Computed values

## splitting of surface-bound SiH2I2 into surface-bound SiH2I and I on the Co/Si-terminated (100) face of CoSi already carrying 3.4 CO adsorbates per square nanometer, surface cell area 1.17 nm²
harmonic transition-state theory on r2SCAN+rVV10//rev-vdW-DF2 results
remark: the same calculation in rev-vdW-DF2 missed its lab check on clean surfaces' barriers; the slab's lower magnetic state isn't used
log10 k_b (s⁻¹ per site, unit coverages) at 300 °C: 0.7
log₁₀ of the reaction probability per gas-surface collision at 300 °C, without blocking by the layer: 0.0

## V_Ga near the HfO2/GaAs(110) interface, depth 5.0 Å in GaAs from interface 2, the lower (110) GaAs face in contact with HfO2, bonded to 4 As
HSE results
remark: one site in one model; this method missed its lab check
trap energy E_T − E_V for the -2/-3 transition, with respect to the GaAs valence band: 0.70 eV
energy from the -2/-3 defect transition level up to the GaAs CBM: 0.55 eV
trap energy E_T − E_V for the -2/-3 transition, with respect to the a-HfO2 valence band: 3.87 eV
CTL (-2/-3) depth below the a-HfO2 CBM: 1.69 eV

## Ge on W's site in amorphous W39Si23N38, mean over sites
PBEsol on r2SCAN geometries results
remark: not checked against measurements; a learned potential made the glass
substitution energy relative to bulk Ge and bulk W: 0.68 eV

## AuAl2 (purple gold) (#225), freestanding 2.34 nm thick membrane with (110) surface orientation, made, number of atomic layers N = 11
r²SCAN results
relaxed interlayer spacing d_1,2 (layers numbered from the top): 2.106 angstrom
relaxed interlayer spacing d_2,3 (layers numbered from the top): 2.122 angstrom
relaxed interlayer spacing d_3,4 (layers numbered from the top): 2.119 angstrom

## Ti2AlN (#194), Mₙ₊₁AXₙ structure, (0001) plane sheared along [1-100], remaining stresses relaxed to zero
r²SCAN results
elastic strain energy per atom at a shear strain of 13.1%: 84.4 meV/atom
elastic strain energy per atom at a shear strain of 13.6%: 88.8 meV/atom
elastic strain energy per atom at a shear strain of 14%: 93.3 meV/atom

## Ir(111), with a quarter layer of O in fcc hollows (2×2), Br atom (bonded to 3 Ir of the surface) of reacted TiBr4 (split into Br3Ti (on Ir and O) and Br (on Ir)), coverage 0.98 per nm²
PBEsol ΔSCF on r2SCAN+rVV10 geometries results
remark: its lab check passed, but had no case like this; other products may be lower
binding energy of the Br 3d5/2 photoemission line (zero at the Fermi level, calibrated using one measured line): 69.10 eV

## fluorinated β-Ga2O3(010) bearing 2.9 terminal and 8.7 bridging F per square nanometre, surface F atom (bonded to Ga, and to Si of the adsorbate; 0.1 Å below the adsorbate-free surface's top heavy atom) beside reacted SiMe3Cl (split into C3H9Si (on F) and Cl (on Ga)), coverage 0.73 × 10¹⁴ cm⁻²
HSE06 ΔSCF on r2SCAN+rVV10 geometries results
remark: its lab check passed, but had no case like this; the surface is metastable, as it has a lower form; other products may be lower
BE(F 1s) relative to E_vac of the surface prior to adsorption (single-line experimental calibration): 692.82 eV

## cubic BN (F-43m) with Cd/(Cd+B) = 1.56% (1.3×10²¹ cm⁻³), periodically repeated neutral dopants, lattice constants fixed at the undoped r2SCAN values, no SOC
HSE06 on r2SCAN geometries results
remark: not checked against measurements; the valence band edge is ill-defined
calculated centroid of the lowest minority-spin in-gap impurity band above the VBM: 0.45 eV
calculated E_IB,bottom − E_V for the lowest minority-spin impurity band in the gap: 0.31 eV
calculated E_top − E_VBM of the lowest minority-spin in-gap impurity band: 1.08 eV
filling of the lowest minority-spin impurity-derived band between the VBM and CBM: 89 %
Cd site-projected fraction of the lowest minority-channel impurity band in the gap: 25 %
site-projected weight on the neighbors of Cd (lowest in-gap impurity band, minority spin): 48 %

## monoclinic hafnia (#14), Sc_Hf-Cu_i, minimum-energy configuration at every charge state
DD-r2SCAN results
remark: the supercell may bias an open shell's anisotropy; not checked against measurements
lowest eigenvalue of the elastic dipole tensor in charge state +1, with the Fermi level at the VBM (positive for lattice expansion): -0.1 eV
intermediate principal double-force moment of the defect (elastic dipole, positive = expansive), charge +1, Fermi level at the top of the valence band: 6.9 eV
highest principal component of the elastic dipole tensor, P_max (charge state +1, Fermi level at the valence band maximum, positive for expansion of the host): 12.2 eV

## LiF(100), ligand transfer F* + ZrCl4 → Cl* + ZrFCl3, which hands Cl to a top Li atom (originally bonded to 5 F), 1.18 nm² cell
r2SCAN+rVV10 results
zero-point energy correction to the pre-reaction adsorption energy: 0.01 eV
ZPVE correction to ΔE_rxn (separated products relative to separated reactants): 0.00 eV

## oxidative addition reaction Ir(CH2CHCH2)(CO)2 + H2O → IrH(CH2CHCH2)(OH)(CO)2 in the gas phase
transition-state theory with Eckart tunneling on ωB97M-V//ωB97X-D3(BJ) results
remark: this method missed its lab check on rates; may be far slower at low pressure
log10(k_∞/cm³ molecule⁻¹ s⁻¹) at 100 °C: -33.7
log10(k_∞/cm³ molecule⁻¹ s⁻¹) at 200 °C: -29.5
log10(k_∞/cm³ molecule⁻¹ s⁻¹) at 300 °C: -26.7
log10(k_∞/cm³ molecule⁻¹ s⁻¹) at 400 °C: -24.7

## single In adatom at a square-microfacet (A-type) step on the Hf(0001) surface
transition-state theory on PBEsol results
remark: the same calculation in r2SCAN+rVV10 missed its lab check on barriers; only a scale, as the barrier is under 3 kT
rate constant k(250 °C) per path for terrace hops: 1.2e+11 s⁻¹
rate constant k(400 °C) per path for terrace hops: 2.3e+11 s⁻¹

## α-Al2O3 (R-3c), As on Al's site, net spin 0 μB at charge -2 and 1 μB at charge -3
r²SCAN results
remark: one charge is never the lowest (negative U)
configuration coordinate displacement ΔQ for the -2/-3 transition: 3.11 amu^½ Å
maximum atomic displacement between charge states -2 and -3: 0.27 angstrom

## amorphous In-Ga-Zn-O (In:Ga:Zn = 2:1:2), Ga atom (bonded to 5 O; 3.56 Å from the defect) at an O vacancy (charge +2; the missing O was bonded to 3 In and 1 Zn; nearest metals Zn at 2.0 Å, In at 2.2 Å, In at 2.6 Å, Zn at 2.8 Å and In at 3.2 Å)
r²SCAN results
remark: not checked against measurements; a learned potential made the glass; without the cell's charged background, about 0.2 eV higher per unit of positive charge; with the core hole its sign may differ
initial-state Ga 1s core-level binding energy shift relative to the Ga average in the defect-free film: -0.10 eV
change in the atom's initial-state Ga 1s binding energy on introducing the defect: -0.12 eV

## bare Al(111), N atom (bonded to 2 H and N, and to Al of the surface) of intact adsorbed N2H4, coverage 0.91 per nm²
r2SCAN ΔSCF on r2SCAN+rVV10 geometries results
remark: not checked against measurements
N 1s binding energy shift with respect to N bound to 2 H and another N in gaseous N2H4 (adsorbate-free surface's work function added): -0.62 eV
initial-state component of the N 1s binding-energy shift with respect to N bonded to 2 H and another N in the free N2H4 molecule (vacuum-referenced by adding the adsorbate-free surface's work function): 2.72 eV
N 1s binding-energy shift due to final-state screening (relative to N with bonds to 2 H and N in N2H4 vapour, after adding the adsorbate-free surface's work function): -3.34 eV

## amorphous In-Ga-Zn oxide (In:Ga:Zn = 3:2:1), O atom (bonded to 2 In and 1 Zn; 3.61 Å from the defect) at an O vacancy (charge +2; the missing O was bonded to 1 In, 2 Ga and 1 Zn; nearest metals In at 2.3 Å, Ga at 2.3 Å, Ga at 2.4 Å, Zn at 2.9 Å and Ga at 3.0 Å)
r²SCAN results
remark: such values missed their lab check; a learned potential made the glass
¹⁷O quadrupole coupling C_Q (eQV_zz/h): 3.65 MHz
quadrupole asymmetry parameter η: 0.70

## AlAs (F-43m), Al vacancy at the Al core of the 90° Shockley partial, Burgers vector 1/6⟨112⟩, line along ⟨110⟩, glide plane (111), core structure: glide set, with the double-period reconstruction, one defect per 16.1 Å of line
r²SCAN results
lowest-energy site to core center distance (q = +1): 0.9 angstrom
excess Voronoi volume of its most stable site in the clean dislocation core, for charge state +1: 1.8 %

## GaSb (F-43m), Be on Ga's site at the Ga core of the 90° Shockley partial, Burgers vector 1/6⟨112⟩, line along ⟨110⟩, glide plane (111), core structure: glide set, with the double-period reconstruction, one defect per 17.3 Å of line
HSE06 on r2SCAN geometries results
remark: the same calculation in r2SCAN missed its lab check in Si; only the best place tried, as it's hardly bound or is repelled; includes the potential of a charged line, which depends on the cell; an electronic state is unsure
dislocation binding energy of the defect with charge -1, positive if attractive: -0.19 eV

## α-In2Se3-type monolayer of Al2SSe2 (S-Al-Se-Al-Se from the bottom), the polar form is the one with its fourfold metal below, in a form with sixfold metals and the middle anion off-centre, on the polar form's lattice
GGA-PBEsol results
remark: not checked against measurements
energy difference ΔE with respect to the polar phase: 0.40 meV per 5-atom cell

## As2Se3 in the amorphous state, one CH4 molecule
PBE0-D3(BJ) on r2SCAN+rVV10 geometries results
remark: not checked against measurements; a learned potential made the glass; in some cells one of the path's saddles is unconfirmed, so the barrier may be too low, or a lower path may be missing
median E_a for permeation (highest transition state on the easiest route through the glass vs. the free gas, n = 5 cells): 0.87 eV
median migration energy E_m of 5 model cells (deepest site to the peak of the lowest-barrier path across the glass): 1.08 eV

## bare Pd(111)
r2SCAN+rVV10 results
WF: 5.27 eV

## unpassivated clean InSb(110) surface, neutral P atom on Sb's site, 1.80 nm² surface cell
r2SCAN+rVV10 results
q(P) from Bader partitioning, first atomic layer: -0.83 e
second-layer P Bader charge: -0.93 e
Bader charge of the P atom in the third atomic layer: -0.92 e
net atomic charge of P from Bader analysis, fourth atomic layer: -0.92 e
q(P) from Bader partitioning, layer 6: -0.92 e

## amorphous In-Zn mixed oxide with a molar In-to-Zn ratio of 5:1, Zn atom (neighbours O at 1.95, 2.05, 2.05 and 2.19 Å; H at 1.89 Å; nearest metal In at 3.06 Å; 1.89 Å from the defect) at an O vacancy holding one H (charge +1; as H on metal; the missing O was bonded to 3 In and 1 Zn; nearest metals In at 1.8 Å, In at 2.0 Å, Zn at 2.2 Å, In at 2.4 Å and In at 3.4 Å)
r2SCAN ΔSCF results
remark: not checked against measurements; a learned potential made the glass; includes a lasting rearrangement of the glass; without the cell's charged background, about 0.2 eV higher per unit of positive charge
Zn 2p binding energy relative to the average for zinc in the defect-free film: 0.50 eV

## BiSbTe3 (#10), Fe_Bi center, alloy with an ordered atomic arrangement
r2SCAN+rVV10 with HSE06 band edges results
remark: an unsure finite-size correction; such peaks were too low in GaN; this method missed its lab check on levels
PL peak position for radiative electron capture by the 0 charge state: 0.32 eV